Simulation summary

## NaYTl$_{2}$Cl$_{6}$ (R$\bar{3}$, no. 148), (10$\bar{1}$0)-oriented surface, 8.7 Å thick film
DFT (PBEsol) results
IP: 6.4 eV